Computed values

LDA predicts that wurtzite AlN co-doped with Mg (8.33% of cation sites) and Hf (8.33% of cation sites) ((0001) film, -1% biaxial strain, one Al40Mg4Hf4N48 SQS) (remark: not checked against measurements) has an ε11^S (static, ⊥ c) of 8.54 and a static dielectric constant parallel to c at constant strain, ε∥^S of 10.94.
rev-vdW-DF2 gives SiHCH2CHCH2 on MnP-type RhSi(011), Si-terminated, in the b < a < c axis setting (remark: this method missed its lab check) a formation energy relative to CH4(g), SiH4(g) and H2(g) of 1.22 eV.
r2SCAN on HSE06 geometries gives V_Zn-Mg_Zn in InGaZnO4 (space group P2/m) (Ga and Zn ordered in rows, charge -1, spin 1/2, about C1 symmetry, nucleus: Mg with 5 O at 1.98 to 2.09 Å, part of the defect, 4.02 Å from the atom with the most spin) (remark: this charge is never the stable one) an e²qQ/h for ²⁵Mg of -4.33 MHz and a Voronoi atomic spin population ρ of 0.000 electrons.
harmonic transition-state theory on r2SCAN+rVV10//rev-vdW-DF2 predicts that the reaction CH3CCHCCH2* → CH3CCHCCH* + H* on Si-terminated NiSi2(111) (remark: the same calculation in rev-vdW-DF2 missed its lab check on barriers) has a log10 of the forward rate constant in s⁻¹ at 200 °C of -0.6, a log10 of the forward rate constant in s⁻¹ at 300 °C of 1.8, a log10 of the forward rate constant in s⁻¹ at 400 °C of 3.6 and a log10 of the backward rate constant in site⁻¹ s⁻¹ at 300 °C and unit coverages of 5.3.
rev-vdW-DF2//r2SCAN+rVV10 gives hexafluorobutadiene adsorbed on α-cristobalite SiO2(101) with 2.4 OSiMe3 and 2.4 OH per nm² (coverage 0.61 per nm², reacted: C5H3F6 (with CH3 from the surface, on Si)) (remark: not checked against measurements; one of several forms of this termination; other products may be lower) an energy of reactive adsorption from the gas phase, negative for exothermic adsorption of -1.23 eV.
HSE06 (relaxed in HSE06) gives one N atom replacing one O atom in amorphous In-Ga oxide (In:Ga atomic ratio 1:5) (O site, d(Ga–O) = 1.84, 1.90, 1.98 Å in the defect-free cell, EF = E_CBM, chemical potentials from ½N2 and ½O2) (remark: a learned potential made the glass; not checked against measurements, and a related check on crystals missed; one site in one model; includes a lasting rearrangement of the glass) an E^f (q = -1) of 3.38 eV.
HSE06 gives V_O defect in the interface region of a-ZrO2 on a-Al2O3 (0.6 Å deep in the a-ZrO2 layer measured from interface 2, bonded to 1 Al and 3 Zr) (remark: one site in one model) a net spin moment of the cell at charge +1 of 1 Bohr magnetons, a d(Zr–Zr), shortest across the vacancy in the +1 charge state of 3.16 Å and a largest atomic Hirshfeld spin population, on Zr, charge state +1 of 0.38 Bohr magnetons.
optB88-vdW//rev-vdW-DF2 predicts that the elementary step CH3Br* → CH3* + Br* at the Al/Sc-terminated (111) surface of Al3Sc (remark: not checked against measurements) has a ΔE of reaction with adsorbates at infinite separation of -1.69 eV.
r2SCAN+rVV10 gives Pd_3 supported on CH3-passivated Si(111), every top-layer Si atom capped by a single CH3 (putative global minimum, unreacted with the surface) (remark: this method missed its lab check; rests on an intact structure that is metastable against reacting with the surface; this method wrongly makes the bulk metal magnetic) an energy per atom relative to the bulk metal of 2.45 eV.
transition-state theory on optB88-vdW//r2SCAN+rVV10 gives butylphosphonic acid adsorbed on pristine Pt(111) (slab cell with a surface area of 1.07 nm²) (remark: not checked against measurements; its electronic state is in doubt) an Arrhenius parameter Ea of molecular desorption at 250 °C of 1.39 eV, a base-10 logarithm of the rate constant for desorption of the intact molecule in s⁻¹ at 150 °C of 2.5, a base-10 logarithm of the rate constant for desorption of the intact molecule in s⁻¹ at 250 °C of 5.7, a base-10 logarithm of the rate constant for desorption of the intact molecule in s⁻¹ at 350 °C of 7.9 and a base-10 logarithm of the rate constant for desorption of the intact molecule in s⁻¹ at 450 °C of 9.4.
ωB97M-V//ωB97X-D3(BJ) predicts that gaseous V(NMe2)2 (name: bis(dimethylamido)vanadium) (remark: not checked against measurements; spin-contaminated) has a VEA of 0.14 eV.
r²SCAN predicts that an O atom (bonded to 1 In, 1 Ga and 1 Zn; 2.99 Å from the defect) at an O vacancy (charge 0; the missing O was bonded to 2 In, 1 Ga and 1 Zn; nearest metals Ga at 1.7 Å, Zn at 1.7 Å, In at 2.5 Å, In at 3.0 Å and Ga at 3.5 Å) in amorphous In-Ga-Zn oxide (In:Ga:Zn = 5:1:3) (remark: not checked against measurements; a learned potential made the glass; with the core hole its sign may differ) has a ΔEB(O 1s, initial state) with respect to the pristine-film O average of -0.30 eV and an initial-state O 1s core-level binding energy shift relative to the same atom in the defect-free structure of -0.09 eV.
transition-state theory with Eckart tunneling on ωB97M-V//ωB97X-D3(BJ) gives the homogeneous gas-phase protolytic reaction between SiH3N(CH3)2 and HCOOH producing SiH3OCHO and HN(CH3)2 (remark: this method missed its lab check on rates; overstated, as the saddle lies below the reactants) a log10 of the per-collision reaction probability at 100 °C in the high-pressure limit of -2.3, a log10 of the per-collision reaction probability at 200 °C in the high-pressure limit of -3.0, a log10 of the per-collision reaction probability at 300 °C in the high-pressure limit of -3.5 and a log10 of the per-collision reaction probability at 400 °C in the high-pressure limit of -3.8.
PBE0-D3(BJ)/SMD//B3LYP-D4 gives Si-O bond breaking by H2O, with assistance from H3PO4, in the water-solvated Si(OSiH3)2Cl-OSiH3 cluster model of SiO2 (3 added explicit waters, c(etchant) = 1 mol/L, along the associative path) (remark: this method missed its lab check) a ΔG‡ at 25 °C (maximum rise in G from the reactants or any prior minimum) of 76.3 kJ/mol and a base-10 logarithm of the per-bond Eyring rate in s⁻¹ at 25 °C and an etchant concentration of 1 mol L⁻¹ of -0.6.
HSE06 on r2SCAN geometries predicts that an O atom (bonded to 3 Ga; 3.60 Å from the defect) at interstitial H (charge +1; as a hydroxyl; nearest metals Zn at 2.4 Å, In at 2.5 Å, In at 2.8 Å, Ga at 2.9 Å and Zn at 2.9 Å) in amorphous InGaZnO_x (In/Ga/Zn molar ratio 1/3/2) (remark: such values missed their lab check; a learned potential made the glass) has a C_Q(¹⁷O) of 4.47 MHz.
B2GP-PLYP-D3(BJ)//ωB97X-D3(BJ) gives gaseous CoOI2 (name: diiodooxocobalt) (remark: not checked against measurements; not a one-electron transition, so may not be a spectrum's first strong band; probably a little low, as the bonds to iodine come out too short) an anion vertical electron detachment energy (VEDE) of 4.72 eV.